At the DD-RSH-CAM level, Be on Mo's site in 2H-MoSe2 (P63/mmc) shows a nearest-neighbour Be–Se distance, charge state 0 of 2.15 Å, an off-center displacement of Be (charge state 0) of 0.83 Å, a nearest-neighbour Be–Se distance, charge state -1 of 2.15 Å, an off-center displacement of Be (charge state -1) of 0.78 Å, a nearest-neighbour Be–Se distance, charge state -2 of 2.16 Å and an off-center displacement of Be (charge state -2) of 0.74 Å.
According to DD-RSH-CAM, Be on As's site in As2Se3 (C2/m) (on the 4i site with 6 Se neighbours at a mean 2.68 Å) has a nearest-neighbour Be–Se distance, charge state +1 of 2.17 Å, an off-center displacement of Be (charge state +1) of 0.67 Å, a nearest-neighbour Be–Se distance, charge state -1 of 2.23 Å and an off-center displacement of Be (charge state -1) of 0.67 Å.